Calculated properties

According to r²SCAN, YTaC$_{2}$ (yttrium tantalum carbide) [R$\bar{3}$m] has a ρ$_{ph}$(300 K) along the best-conducting direction (r2SCAN) of 30.63 uOhm cm, a ratio of the largest to the smallest principal resistivity calculated with r2SCAN of 1.34, a ρ$_{ph}$(77 K) from Ziman's formula with r2SCAN of 5.21 uOhm cm, a phonon-limited (1/ρ)(dρ/dT) at T = 300 K of 0.42 % per K, a r2SCAN Drude scattering time τ at 300 K of 11.8 fs and an unscreened plasma frequency ω$_{p}$ from the r²SCAN functional of 3.36 eV.
According to r²SCAN, epsilon-H$_{2}$Zr [I4/mmm] has a ρ$_{ph}$(300 K) along the best-conducting direction (r2SCAN) of 15.11 uOhm cm, a ratio of the largest to the smallest principal resistivity calculated with r2SCAN of 1.02, a Ziman resistivity ρ$_{e}$-ph at T = 77 K of 2.48 uOhm cm, a temperature coefficient of resistivity (TCR) due to electron-phonon scattering at 300 K, calculated with r2SCAN of 0.398 % per K, a r2SCAN Drude scattering time τ at 300 K of 22.9 fs and an unscreened plasma frequency ω$_{p}$ from the r²SCAN functional of 3.73 eV.
At the r²SCAN level, V7Pt [Pm-3] shows a ρ$_{ph}$(300 K) along the best-conducting direction (r2SCAN) of 56.88 uOhm cm, a ratio of the largest to the smallest principal resistivity calculated with r2SCAN of 1, a ρ$_{ph}$(77 K) from Ziman's formula with r2SCAN of 6.08 uOhm cm, a temperature coefficient of resistivity (TCR) due to electron-phonon scattering at 300 K, calculated with r2SCAN of 0.38 % per K, a r2SCAN Drude scattering time τ at 300 K of 5.8 fs and an unscreened plasma frequency ω$_{p}$ from the r²SCAN functional of 3.85 eV.
According to r²SCAN, B$_{2}$ClY$_{2}$ [P6$_{3}$/mmc] has a ρ$_{ph}$(300 K) along the best-conducting direction (r2SCAN) of 12.61 uOhm cm, a ratio of the largest to the smallest principal resistivity calculated with r2SCAN of 15.61, a ρ$_{ph}$(77 K) from Ziman's formula with r2SCAN of 1.61 uOhm cm, a phonon-limited (1/ρ)(dρ/dT) at T = 300 K of 0.43 % per K, a r2SCAN Drude scattering time τ at 300 K of 18.0 fs and an unscreened plasma frequency ω$_{p}$ from the r²SCAN functional of 3.85 eV.
At the r²SCAN level, intermetallic MgIr$_{2}$Ga [Fm$\bar{3}$m] shows a ρ$_{ph}$(300 K) along the best-conducting direction (r2SCAN) of 2.78 uOhm cm, a ratio of the largest to the smallest principal resistivity calculated with r2SCAN of 1, a ρ$_{ph}$(77 K) from Ziman's formula with r2SCAN of 0.49 uOhm cm, a temperature coefficient of resistivity (TCR) due to electron-phonon scattering at 300 K, calculated with r2SCAN of 0.36 % per K, a r2SCAN Drude scattering time τ at 300 K of 35.4 fs and an unscreened plasma frequency ω$_{p}$ from the r²SCAN functional of 7.05 eV.
According to r²SCAN, B$_{2}$Co$_{2}$LaN [I4/mmm] has a ρ$_{ph}$(300 K) along the best-conducting direction (r2SCAN) of 19.60 uOhm cm.
According to r²SCAN, intermetallic Zr$_{3}$In [I4/mmm] has a ρ$_{ph}$(300 K) along the best-conducting direction (r2SCAN) of 32.62 uOhm cm, a ratio of the largest to the smallest principal resistivity calculated with r2SCAN of 3.19, a ρ$_{ph}$(77 K) from Ziman's formula with r2SCAN of 7.21 uOhm cm, a temperature coefficient of resistivity (TCR) due to electron-phonon scattering at 300 K, calculated with r2SCAN of 0.36 % per K, a r2SCAN Drude scattering time τ at 300 K of 8.3 fs and an unscreened plasma frequency ω$_{p}$ from the r²SCAN functional of 3.73 eV.
At the r²SCAN level, La2PSe [R-3m] shows a ρ$_{ph}$(300 K) along the best-conducting direction (r2SCAN) of 20.16 uOhm cm.